{"formula": "bare TiN(100)", "case": "reaction [C6H6N]* + TiBr4 → Br* + [C6H6N]TiBr3 at a full inhibitor layer of aniline (bound by aniline → C6H6N* + ½ H2; 4.5 per nm²), 1.78 nm² cell", "xc": "r2SCAN+rVV10", "remark": "not checked against measurements", "transition-state level, with the zero of energy at the separated reactants [eV]": 1.44, "Ea from the adsorbed state [eV]": 1.91}
{"formula": "(0001) face of beta-Si3N4 with a mixed termination of 6.0 Cl and 6.0 NH per square nanometre", "case": "reaction N-H* + RuO4 → N-RuO3(OH)*, cell footprint 1.50 nm²", "xc": "r2SCAN+rVV10", "remark": "not checked against measurements", "reaction energy to the adsorbed products, relative to the separated reactants [eV]": 2.63}
{"formula": "dimerized Ge(100)-(2×1) surface saturated with one H atom per dimer atom", "case": "reaction Ge-H* + MoOCl4 → Ge-Cl* + MoHOCl3, surface cell area 1.28 nm², p = 10 Pa", "xc": "transition-state theory on r2SCAN+rVV10", "remark": "this method missed its lab check on sticking probabilities; an electron probably moves on adsorption", "Ea(from adsorbed state, 250 °C) in the Arrhenius rate law [eV]": 0.87, "log10 of the frequency factor for reaction of the adsorbed molecule in s⁻¹ at 250 °C": 12.1, "log10(k/s⁻¹) from the adsorbed state at 250 °C": 3.7}
{"formula": "amorphous HfO2 with 6.7 OH per nm²", "case": "reaction C3H4F3S* + H* → CF3C2H4SH at a full inhibitor layer of CF3C2H4SH (bound by CF3C2H4SH + OH* → C3H4SF3* + H2O; 3.3 per nm²), 1.19 nm² cell", "xc": "transition-state theory on optB88-vdW//r2SCAN+rVV10", "remark": "r2SCAN+rVV10 missed its lab check on layers' densities and losses; no saddle was found; one patch of a glass that a learned potential made; the loss may only thin the layer", "log₁₀ of the net reaction rate per surface site (s⁻¹) at 150 °C, side reactions ignored": -8.4, "log₁₀ of the net reaction rate per surface site (s⁻¹) at 250 °C, side reactions ignored": -3.2, "log₁₀ of the net reaction rate per surface site (s⁻¹) at 350 °C, side reactions ignored": 0.3, "log₁₀ of the net reaction rate per surface site (s⁻¹) at 450 °C, side reactions ignored": 2.7}
{"formula": "bare Ru(0001) slab", "case": "reaction Hf(NMe2)4 → Hf(NMe2)3* + NMe2* (Hf(NMe2)4 = tetrakis(dimethylamido)hafnium) at a full inhibitor layer of benzenethiol (bound by PhSH → C6H5S* + ½ H2; 1.9 per nm²), cell footprint 1.57 nm²", "xc": "rev-vdW-DF2//r2SCAN+rVV10", "remark": "not checked against measurements; an unconfirmed saddle; the inhibitors move aside, over an unknown barrier", "transition-state level, with the zero of energy at the separated reactants [eV]": 1.23, "Ea from the adsorbed state [eV]": 1.95, "ETS(inhibited) − ETS(uninhibited), each at its best site [eV]": 3.79}
{"formula": "methylated a-SiO2 slab modeling SiOCH, bearing 2.8 Si-CH3 groups and 1.4 OH groups per nm²", "case": "bis(acetylacetonato)dicarbonylruthenium adsorbed on a full inhibitor layer of acetic acid (bound by AcOH + OH* → C2H3O2* + H2O; 0.7 per nm²), cell footprint 1.45 nm²", "xc": "r2SCAN+rVV10", "remark": "not checked against measurements; crowded by its periodic images; one patch of a glass that a learned potential made; the slab may have a lower form", "molecular ΔE_ads (negative for binding) [eV]": -0.95}
{"formula": "bare W(110)", "case": "tetrakis(dimethylamido)hafnium adsorbed on a full inhibitor layer of acetone (bound by acetone → C3H5O* + ½ H2; 4.7 per nm²), less one molecule per cell,, 1.48 nm² cell, gas at 10 Pa", "xc": "transition-state theory on r2SCAN+rVV10", "remark": "not checked against measurements; with estimated vibrations", "common logarithm of the fraction of sites occupied by the intact molecule at equilibrium at 250 °C, disregarding reactions": -6.9}
{"formula": "amorphous MoO3 with 4.1 OH per nm² (a model of molybdenum's native oxide)", "case": "reaction Ru(tmm)(CO)3 → Ru(tmm)(CO)2* + CO (Ru(tmm)(CO)3 = tricarbonyl(trimethylenemethane)ruthenium) at a full inhibitor layer of pyridine (bound by pyridine → C5H4N* + H*; 2.0 per nm²), less one molecule per cell,, 1.46 nm² cell, gas at 10 Pa", "xc": "transition-state theory on r2SCAN+rVV10", "remark": "not checked against measurements; from a constrained structure, not a true saddle; one patch of a glass that a learned potential made; with estimated vibrations", "log₁₀ of the net reaction rate per surface site (s⁻¹) at 150 °C, side reactions ignored": -12.9, "log₁₀ of the net reaction rate per surface site (s⁻¹) at 250 °C, side reactions ignored": -10.3, "log₁₀ of the net reaction rate per surface site (s⁻¹) at 350 °C, side reactions ignored": -8.6}
{"formula": "bare Cu(111) slab", "case": "reaction Ru(tmm)(CO)3 → Ru(CO)3* + tmm* (Ru(tmm)(CO)3 = tricarbonyl(trimethylenemethane)ruthenium) at a full inhibitor layer of 1,3-diisopropylimidazol-2-ylidene (bound by IiPr → IiPr*; 1.3 per nm²), cell footprint 1.48 nm²", "xc": "optB88-vdW//r2SCAN+rVV10", "remark": "not checked against measurements", "reaction energy to the adsorbed products, relative to the separated reactants [eV]": -0.19}
{"formula": "Si(100)-(2×1) with one Si–OH and one Si–H per dimer and all Si–OH sites along the same edge of the row", "case": "reaction O-H* + Ru(tmm)(CO)3 → O-Ru(CO)3(tmm·H)* (Ru(tmm)(CO)3 = tricarbonyl(trimethylenemethane)ruthenium) at a full inhibitor layer of (dimethylamino)trimethylsilane (bound by SiMe3(NMe2) + H* → SiC3H9* + C2H7N; 3.4 per nm²), less one molecule per cell,, surface cell area 1.18 nm², p = 10 Pa", "xc": "transition-state theory on optB88-vdW//r2SCAN+rVV10", "remark": "not checked against measurements; with estimated vibrations", "log10(k/s⁻¹) from the adsorbed state at 250 °C": -2.5}
{"formula": "hydroxylated m-ZrO2(-111) with 4.5 bridging OH/nm²", "case": "reaction Ru(acac)2(CO)2 → RuC12H14O6* (in which its C bonds to the surface's O; Ru(acac)2(CO)2 = bis(acetylacetonato)dicarbonylruthenium), surface cell area 1.33 nm², p = 10 Pa", "xc": "transition-state theory on HSE06-D3(BJ)//r2SCAN+rVV10", "remark": "r2SCAN+rVV10 missed its lab check on sticking probabilities; crowded by its periodic images; includes a rearrangement of the surface; the adsorbed molecule has a nearly broken bond; the saddle may be that of another motion; with estimated vibrations", "log₁₀ of the net reaction rate per surface site (s⁻¹) at 150 °C, side reactions ignored": -17.7, "log₁₀ of the net reaction rate per surface site (s⁻¹) at 250 °C, side reactions ignored": -11.7, "log₁₀ of the net reaction rate per surface site (s⁻¹) at 350 °C, side reactions ignored": -7.6, "log₁₀ of the net reaction rate per surface site (s⁻¹) at 450 °C, side reactions ignored": -6.4}
{"formula": "model native oxide of W: a-WO3, 4.1 OH nm⁻²", "case": "reaction C5H13O2Si* + H2 → C5H14O2Si + H* at a full inhibitor layer of trimethoxy(propyl)silane (bound by Si(nPr)(OMe)3 + H* → SiC5H13O2* + CH4O; 2.0 per nm²), cell footprint 1.46 nm²", "xc": "ωB97M-V//r2SCAN+rVV10", "remark": "r2SCAN+rVV10 missed its lab check on layers' densities and losses; one patch of a glass that a learned potential made", "reaction energy to the adsorbed products, relative to the separated reactants [eV]": 1.19, "reaction energy from the separated reactants to the separated products [eV]": 2.17, "product desorption energy [eV]": 0.98}